Calculated properties

crystal  symmetry  method  result
Cu5SnAs  P4/mmm, no. 123  r2SCAN meta-GGA  states at the Fermi level 0.26 per eV per atom
RbCdAsO4  P2_1/m, no. 11  r2SCAN meta-GGA  mean electron effective mass 0.43 electron masses
Mn4AuGeC2  P-6m2, no. 187  r2SCAN meta-GGA  electrons per atom (filled shells, Ge 4p) 2.9; band centre from the Fermi level (filled shells, Ge 4p) -4.52 eV; electrons per atom (filled shells, C 2p) 3.4; band centre from the Fermi level (filled shells, C 2p) -5.35 eV
SrZn5  P6/mmm  r2SCAN meta-GGA  nearest neighbours (Zn–Zn) 2.63 Å; nearest neighbours (Sr–Zn) 3.16 Å
Mn2CrTi3(PO4)6  R3, no. 146  r2SCAN+U shifted to the HSE06 gap  refractive index at long wavelengths 1.85; electronic permittivity 3.42; refractive index at 589 nm 1.75; birefringence at long wavelengths 0.152; birefringence at 589 nm 0.170; onset of direct absorption at 1 per μm 1.60 eV
NbIr3Al2  P4/mmm, no. 123  r2SCAN meta-GGA  electrons per atom (filled shells, Nb 4d) 4.1; band centre from the Fermi level (filled shells, Nb 4d) -2.67 eV; electrons per atom (filled shells, Ir 5d) 8.1; band centre from the Fermi level (filled shells, Ir 5d) -3.35 eV; electrons per atom (filled shells, Al 3p) 2.2; band centre from the Fermi level (filled shells, Al 3p) -4.91 eV
Gd2MgSe4  Fd-3m  r2SCAN+rVV10  mean Bader charge (Gd) 1.87 e; mean Bader charge (Mg) 1.66 e; mean Bader charge (Se) -1.35 e
monoclinic thulium oxide  -  r2SCAN meta-GGA  mean Bader charge (Tm) 2.16 e; mean Bader charge (O) -1.44 e
6H-perovskite Ba3CaSb2O9  -  r2SCAN meta-GGA  mean electron effective mass 0.47 electron masses
C4H16Cl2N8NiS4  I4  r2SCAN+rVV10  electrons per atom (filled shells, Ni 3d) 8.4; band centre from the valence band top (filled shells, Ni 3d) -2.07 eV; electrons per atom (filled shells, C 2p) 1.9; band centre from the valence band top (filled shells, C 2p) -6.74 eV; electrons per atom (filled shells, N 2p) 4.1; band centre from the valence band top (filled shells, N 2p) -6.55 eV
TiCu4In  F-43m  r2SCAN meta-GGA  nearest neighbours (Cu–Cu) 2.44 Å; nearest neighbours (Cu–In) 2.87 Å; nearest neighbours (Ti–Cu) 2.87 Å
Sc6Te2S  C2/m, no. 12  HSE06 hybrid DFT  computed band gap 0.0 eV
SmCuPCl  R-3m, no. 166  r2SCAN+rVV10  electron density of states mass 1.6 m_e; effective density of conduction states at 300 K 5.1e+19 per cm³; distance to the next conduction band 0.80 eV; hole mass 1.9 m_e; hole density of states mass 3.3 m_e; effective density of valence states at 300 K 1.5e+20 per cm³
Ge2SiAs3  C2/m  r2SCAN+rVV10  volume 23 Å³ per atom
Bi2CoRhO6  P2_1/c, no. 14  r2SCAN+U  mean Bader basin volume (Bi) 16.5 Å³; mean Bader basin volume (Co) 9.1 Å³; mean Bader basin volume (Rh) 10.9 Å³; mean Bader basin volume (O) 11.6 Å³
CaIrZn11  C2/m, no. 12  r2SCAN meta-GGA  permittivity at 633 nm (ε1) -12; permittivity at 633 nm (ε2) 20
NdPdSb2  P4/nmm, no. 129  r2SCAN meta-GGA  shear modulus 32.0 GPa; Young's modulus 83.7 GPa; Poisson ratio 0.31; density 8.24 g/cm³; hydrostatic bulk modulus 71.9 GPa; universal anisotropy index 0.03
Ta5Mo4Co  P4/mmm, no. 123  r2SCAN meta-GGA  net magnetic moment 0.1 μB per atom
YbMgSn  P-62m, no. 189  r2SCAN meta-GGA  resistivity times mean free path along worst axis 234 ×10⁻¹⁶ Ω m²
Sr3Sc2TeO9  P-3m1, no. 164  HSE06 hybrid DFT  computed band gap 5.1 eV
Y2Fe2Rh2IrB4  Fmmm, no. 69  r2SCAN meta-GGA  formation energy -0.6 eV per atom
Nb4Ni2In5  P2/m, no. 10  r2SCAN meta-GGA  electrons per atom (filled shells, Nb 4d) 4.4; band centre from the Fermi level (filled shells, Nb 4d) -2.37 eV; electrons per atom (filled shells, Ni 3d) 8.8; band centre from the Fermi level (filled shells, Ni 3d) -2.45 eV; electrons per atom (filled shells, In 5s) 1.0; band centre from the Fermi level (filled shells, In 5s) -6.49 eV
Na2LiMgH5  Cmc2_1, no. 36  r2SCAN meta-GGA  mean Bader charge (Na) 0.84 e; mean Bader charge (Li) 0.88 e; mean Bader charge (Mg) 1.65 e; mean Bader charge (H) -0.84 e
CaSn3  Pm-3m, no. 221  r2SCAN meta-GGA  permittivity at 633 nm (ε1) -33; permittivity at 633 nm (ε2) 21